1. Ag1 Pm1 Sb2 (space group P4/nmm): r²SCAN+rVV10 formation energy -0.79 eV per atom
2. Ag1 O4 P1 Rb1 (space group P2/c): r²SCAN formation energy -1.78 eV per atom
3. Ba1 Mg2 Si2 (space group I4/mmm): r²SCAN formation energy -0.40 eV per atom
4. Cu1 F6 Li1 Ru1 (space group C2): r²SCAN+rVV10 formation energy -2.16 eV per atom
5. BaMnBeAs2 (space group I-4m2): r²SCAN formation energy -0.83 eV per atom
6. Ca1 Fe1 Ge2 Mn1 (space group Cmme): r²SCAN formation energy -0.40 eV per atom
7. iron diboride (space group P6/mmm): r²SCAN formation energy 0.07 eV per atom
8. CoSeCl (space group C2/m): r²SCAN+rVV10 formation energy -0.65 eV per atom
9. barium nitride hydride (space group R$\bar{3}$m): PBE formation energy -0.51 eV per atom
10. Mn2 Mo1 O4 (space group P4$_{1}$22): r²SCAN+U formation energy -2.00 eV per atom
11. Ba1 Hf1 N2 (space group P4/nmm): PBE formation energy -1.32 eV per atom
12. Eu4H2O3 (space group P-3m1): PBE formation energy -1.97 eV per atom
13. As1 Mn2 Te1 Tl1 (space group I4mm): r²SCANh formation energy -0.51 eV per atom
14. Ge3 Hf7 O20 (space group C2): r²SCAN formation energy -3.19 eV per atom
15. Mg(OH)$_{2}$·H$_{2}$O (space group P1): vdW-DF-cx formation energy -1.46 eV per atom
16. Cu9 K2 S8 (space group Pmm2), treated as non-magnetic: r²SCAN formation energy -0.46 eV per atom
17. Ba1 Ga2 Si1 Te6 (space group P1): HSEsol formation energy -0.66 eV per atom
18. As2 Ba2 Th1 (space group R$\bar{3}$m): r²SCAN+rVV10 formation energy -1.29 eV per atom
19. AgSbF6 (space group R-3): r²SCAN+rVV10 formation energy -2.24 eV per atom
20. Cs2 O11 Ta4 (space group Imm2): r²SCAN formation energy -2.93 eV per atom
21. Ca1 Co1 O2 (space group P2$_{1}$/m): r²SCAN formation energy -2.08 eV per atom
22. dolomite-type barium titanium borate: PBE formation energy -2.81 eV per atom
23. F6 Pt1 Xe1 (space group P$\bar{1}$): r²SCAN formation energy -1.11 eV per atom
24. Al1 Hg1 Pd6 (space group P4/mmm): r²SCAN formation energy -0.40 eV per atom
25. I6 Sr1 Yb2 (space group P$\bar{6}$2m): r²SCAN+rVV10 formation energy -1.68 eV per atom
26. Pt4 Sb4 Ti3 (space group I$\bar{4}$2m): r²SCAN formation energy -0.88 eV per atom
27. thorium oxyselenide (space group P4/nmm): r²SCAN+rVV10 formation energy -3.27 eV per atom
28. K1 Ni2 S2 (space group I4/mmm): PBE formation energy -0.61 eV per atom
29. Li5 O8 Rh3 (space group R$\bar{3}$m): r²SCAN formation energy -1.55 eV per atom
30. In1 Ni2 O6 Ru1 (space group R3): r²SCAN+U formation energy -1.37 eV per atom
31. As2 Pt1 Zr2 (space group P6$_{3}$/mmc): r²SCAN formation energy -1.09 eV per atom
32. Gd1 Mo1 N4 Ti1 (space group Cmc2$_{1}$): r²SCAN formation energy -1.27 eV per atom